Simulation summary

PET-MAD-S 1.6 (machine-learned potential) predicts that scandium orthotantalate (P21, No. 4) (uniaxial strain ∥ [100]: +1%) has an E_strained − E_unstrained of 0.905 meV/atom and a uniaxial stress (tension positive) of 2.683 GPa.
r²SCAN+rVV10 gives a 2D slab of SnSSe (remark: doubtful) an electron affinity (EA) of 5.33 eV.
BLYP+D3 gives sinoite (disilicon dinitride oxide) (uniaxial strain ∥ [100]: -1%) a m_h* (harmonic average over directions) of 2.286 mₑ.
r²SCAN predicts that SiSn (I-4m2) (at 2 GPa) has a ΔV/V of -2.654 %.
PW91 predicts that cinnabar mercury(II) telluride (pressure: 1 GPa) has a lowest zone-center optical phonon frequency (negative if imaginary) of 32.69 cm^-1.
PET-MAD-S 1.6 (machine-learned potential) predicts that ordered GeS0.5Se1.5 (C2, No. 5) (uniaxial strain ∥ [001]: +1.6%) (remark: without LO-TO splitting) has an ω_max(Γ) of 356 cm^-1.
MACE-MPA-0 (machine-learned potential) gives hcp Co (P63/mmc) (remark: without LO-TO splitting) an ω_max(Γ) of 246 cm^-1.
rigid-ion Morse (force field) predicts that ordered Ge0.5Si0.5O2 (Cc, No. 9) (remark: doubtful: it relaxed to a cell whose proportions differ from the given one's by over 8%) has a cell volume per atom of 20.6 Å^3/atom.
vdW-DF gives CaCu5-type lanthanum pentanickel (pressure: 8 GPa) (remark: doubtful: the smearing may have much effect on the result) a spin polarization near the Fermi level of -12.60 % and a maximum local spin moment of 0.188 μ_B.
PBEsol gives ordered Hf0.5Zr0.5Si (P21/c, No. 14) (uniaxial strain ∥ [001]: +1.5%) an a of 6.434 Å, a lattice constant b of 6.853 Å, a unit-cell parameter c of 6.549 Å, a density ρ of 7.913 g/cc, a mean nearest-neighbour distance of 2.571 Å and a min. Hf–1NN distance of 2.702 Å.
r²SCAN+rVV10 gives WTeO6 (Pmma, No. 51) (remark: doubtful: it includes the strain energy of another functional's geometry) a ΔH_f of -1.46 eV atom⁻¹.
r²SCAN predicts that ordered Ge0.25Si0.75O2 (Immm, No. 71) (sheared by +3% between the [010] and [001] axes) has a calculated lowest direct bandgap of 4.189 eV.
LDA gives Al4PAsSb2 (R3m, No. 160) a cell volume per atom of 24.6 Å^3/atom.
CHGNet 0.3.0 (machine-learned potential) predicts that cubic V4GaS8 (ε_biax = -0.8% in the (110) plane) has an E_strained − E_unstrained of 0.487 meV/atom and an avg. in-plane stress (+ = tension) of -0.559 GPa.
WC predicts that B4N3P (Cm) (+1.5% biaxial strain in the (001) plane) has a calculated lowest direct bandgap of 2.019 eV.
PET-OMat-S (machine-learned potential) gives InBP2 (R3m, No. 160) (remark: without LO-TO splitting) an ω_max(Γ) of 732 cm^-1.
PBEsol predicts that indium monoantimonide (Pmmn, No. 59) has an electronic DOS in a window of about ±0.2 eV centered on the Fermi energy of 0.432 states/eV per atom and a mean Fermi speed of 10.03 10⁵ m/s.
LDA gives Ta5N6 (P63/mcm, No. 193) (remark: doubtful: it includes the strain energy of another functional's geometry) a ΔH_f of -1.76 eV atom⁻¹.
PET-MAD-S 1.6 (machine-learned potential) gives Cu2HgTiTe4 (I-42m) an incompressibility of 52 GPa.
PBEsol predicts that Fe2PtPd (Pmmm, No. 47) (in the Fe2PtNi lattice) has a magnetic moment of 1.55 μB/atom.
r²SCAN+rVV10 gives manganic chloride (R3, No. 146) (remark: doubtful: the gap is so narrow that the bands may be inverted) a m_h* (harmonic average over directions) of 4.580 mₑ.
PBE gives TaMoN2 (P-3m1, No. 164) a lowest zone-center optical phonon frequency (negative if imaginary) of 162.6 cm^-1.
PBEsol gives FePtNi6 (P4/mmm, No. 123) (ε_biax = -3% in the (001) plane) an a of 3.444 Å, a unit-cell parameter c of 7.306 Å, a density ρ of 11.55 g/cc, a mean nearest-neighbour distance of 2.436 Å, a min. Ni–1NN distance of 2.436 Å and a maximum first-shell bond length around nickel of 2.567 Å.
PBEsol predicts that magnesium metavanadate (C2/m, No. 12) (pressure: 8 GPa) (remark: doubtful) has an electron effective mass m* of 3.06 mₑ.